Task: estimate the rVV10 result for AlB₅N₆ [P6̄2m, no. 189].
Answer: compression modulus 124 GPa

Q: What does DFT (PBEsol) give for the (110) surface of MgIn [P4/mmm] (13.7 Å film)?
A: The density of states within about 0.2 eV of the Fermi energy is 0.436 states/eV per atom.

Task: estimate the revPBE result for ordered AlSb₀.₄P₀.₄As₀.₂ [C2, no. 5] (remark: doubtful: it includes the strain energy of another functional's geometry).
Answer: formation energy per atom -0.39 eV per atom

Task: estimate the DFT (PBEsol) result for the (001) surface of Hf2TiN3 [Immm] (4.7 Å film).
Answer: surface energy γ 3.24 J m-2

Q: What does HSE06 hybrid DFT give for a sheet of Bi₃SbTeSe₅?
A: The ionization potential is 6.04 eV.

Q: What does DFT (PBEsol) give for Ge₃C [P4̄m2, no. 115]?
A: The density of states within about 0.4 eV of the Fermi energy is 0.110 states/eV per atom.

Q: What does DFT (PBEsol) give for Cd₂Ni₃Ti₃Si [Amm2, no. 38]?
A: The volume is 14.4 Å3/atom.

Q: What does DFT (PBEsol) give for the (110) facet of chalcopyrite zinc silicon arsenide (4.0 Å thick)?
A: The average nearest-neighbor distance is 2.316 Å, the slab thickness d between the centres of the outermost atoms is 2.932 Å and the shortest nearest-neighbor distance is 2.285 Å.

Q: What does MACE-MPA-0 (machine-learned potential) give for a neutral P monovacancy (site 4 of 4) in GaIn₂P₂Sb [P3m1, no. 156] (36-atom supercell, elemental reference states)?
A: The energy of formation is 1.98 eV.

Q: What does PET-OMat-S (machine-learned potential) give for CoZnCa₂Si₄O₁₂ [C2, no. 5]?
A: The polycrystalline shear modulus in the Voigt-Reuss-Hill approximation is 49.23 GPa, the E_Hill is 126.3 GPa, the highest phonon frequency at q = 0 for the cell used in the calculation is 1004 cm^-1 and the mixing energy relative to CaCoSi₂O₆ and CaZnSi₂O₆ in the C2/c structure is 0.470 meV/atom.

Q: What does PBE0@PBE give for a sheet of tetragonal lead(II) oxide (2-layer stack)?
A: The E_vac − E_CBM is 1.81 eV.

Q: What does DFT-LDA give for the (110) facet of Al₄CuAu [Cmme, no. 67] (6.6 Å thick)?
A: The calculated energy gap is 0.00 eV.

Task: estimate the PBE0@PBE result for a sheet of ZrPtSe4.
Answer: E_vac − E_CBM 4.12 eV

Task: estimate the r2SCAN meta-GGA result for the (112̄0) facet of InScYN₃ [P3m1, no. 156] (8.4 Å thick).
Answer: ionization potential 3.60 eV

Task: estimate the DFT (PBE) result for the (001) surface of LiInO2 [I41/amd] (7.0 Å film) (remark: doubtful: it includes the strain energy of another functional's geometry).
Answer: surface energy γ 0.73 J m-2

Task: estimate the DFT-LDA result for a sheet of TiZrHfSe₆ [P312, no. 149] (2-layer stack) (remark: doubtful).
Answer: density of states within about 0.2 eV of the Fermi energy 0.143 states/eV per atom

Q: What does DFT (PBE) give for a neutral C-on-N antisite defect (site 2 of 2) in TiHf₂CN₂ [Imm2, no. 44] (30 atoms per supercell)?
A: The density of states within about 0.4 eV of the Fermi energy is 0.294 states/eV per atom.

Task: estimate the r2SCAN+D3(BJ) result for a sheet of 2H-NbSe2 [P63/mmc] (3 layers).
Answer: average nearest-neighbor distance 2.597 Å, distance between the outermost atomic planes 15.98 Å and average spacing between neighboring layers 6.322 Å

Q: What does DFT-LDA give for Si₃C [P4̄m2, no. 115] (ε_biaxial = +1.2%, strain plane (001))?
A: The density of states within about 0.4 eV of the Fermi energy is 0.125 states/eV per atom.

Task: estimate the r2SCAN+SOC result for the (112̄0) facet of ordered Ta₀.₅Nb₀.₅N [P6̄m2, no. 187] (5.9 Å thick) (remark: doubtful).
Answer: DOS at EF 0.586 states/eV per atom

Q: What does DFT (PBEsol) give for substitutional Ag on the Ru site in AlRu₂Ta [P4/mmm, no. 123] (1 out of 16)?
A: The lattice parameter along the a axis is 3.088 Å, the c lattice constant is 6.081 Å, the average of the 14 shortest interatomic distances from the doping site is 2.878 Å and the lattice volume change on a per-atom basis is 0.971 %.

Task: estimate the DFT (PBEsol) result for NiMnP [P6̄2m, no. 189].
Answer: density of states within about 0.4 eV of the Fermi energy 0.651 states/eV per atom, spin polarization near EF -47.42 % and max. atomic spin moment ms 2.263 μ_B

Task: estimate the DFT (PBE) result for GaCuBaP₂ [I4̄m2, no. 119].
Answer: lattice parameter along the a axis 3.956 Å, c lattice constant 13.24 Å, crystal density 5.330 g/cm^3, average nearest-neighbor distance 2.638 Å and shortest nearest-neighbor distance 2.459 Å

Q: What does DFT (PBE) give for a neutral Ge monovacancy in Si₄GeC₃ [P4̄3m, no. 215] (32 atoms per supercell)?
A: The average nearest-neighbor outward relaxation at the defect site is -0.112 Å and the largest host-atom relaxation distance is 0.112 Å.

Task: estimate the DFT (PBEsol) result for Li₄PH [I4₁/a, no. 88].
Answer: directionally averaged hole effective mass (harmonic mean) 1.269 mₑ, polycrystalline shear modulus in the Voigt-Reuss-Hill approximation 13.74 GPa, E_Hill 35.92 GPa, elastic tensor component C11 42.09 GPa, elastic tensor component C12 23.60 GPa and elastic tensor component C13 19.01 GPa

Task: estimate the r2SCAN meta-GGA result for the (110) facet of thortveitite-type manganese pyrovanadate (10.2 Å thick).
Answer: max. atomic spin moment ms 4.448 μ_B

Task: estimate the optB88-vdW result for the (101̄0) facet of ZrHf₂CN₂ [P3̄m1, no. 164] (8.4 Å thick).
Answer: workfunction 4.07 eV

Q: What does PBE+D3(BJ) give for aluminum chloride [C2/m, no. 12]?
A: The average spacing between neighboring layers is 5.812 Å.

Task: estimate the DFT (PBEsol) result for Ir4Al3Ga [Im-3m] (remark: doubtful).
Answer: density of states within about 0.4 eV of the Fermi energy 0.287 states/eV per atom

Task: estimate the PET-OMat-S (machine-learned potential) result for ordered In₀.₇₅Al₀.₁₂₅Ga₀.₁₂₅N [Cm, no. 8] (remark: doubtful: the cell and its end members may not have kept one structure).
Answer: mixing energy relative to In₃AlN₄ and In₃GaN₄ in the C2/m structure 0.692 meV/atom

Task: estimate the HSE06 hybrid DFT result for the (001) facet of anatase hafnium oxide [I4₁/amd, no. 141] (7.9 Å thick).
Answer: calculated energy gap 5.23 eV
Experiment gives bulk HfO2 (phase not stated) a band gap of 5.68 eV.

Q: What does DFT (PBEsol) give for the (110) facet of CsCl-type RhMn (16.9 Å thick)?
A: The average nearest-neighbor distance is 2.555 Å, the slab thickness d between the centres of the outermost atoms is 14.91 Å and the shortest nearest-neighbor distance is 2.476 Å.